Simulation summary

Calculations on the complex formed by H at an interstitial site and a Mg substitutional on B in h-BN (space group P6₃/mmc) (at the measured lattice, charge -1, spin 1/2, about Cs symmetry, nucleus: B with 3 N at 1.48 to 1.51 Å, with the most spin) with PBEsol on HSE06 geometries (remark: this charge is never the stable one) yield a ¹¹B Fermi contact term A_iso of 63.0 MHz, an A_dip(¹¹B) (A∥ = A_iso + 2A_dip) of 23.2 MHz, a ¹¹B quadrupolar coupling constant C_Q of 0.99 MHz and a Voronoi spin population of the atom of 0.359 electrons.